DFT results

* PbZn2GeN4 (space group Pmn21): HSE net magnetization 0.00 μB/atom
* Sr₂EuSbO₆ (space group P2₁/c): r²SCAN net magnetization 0.60 μB/atom
* barium vanadium oxide (Ba₂V₅O₉) (space group P4/mmm): GGA-PBEsol net magnetization 0.00 μB/atom
* strontium bismuth vanadium oxide (SrBi₆V₄O₂₀) (space group P1̄): r²SCAN+U net magnetization 0.00 μB/atom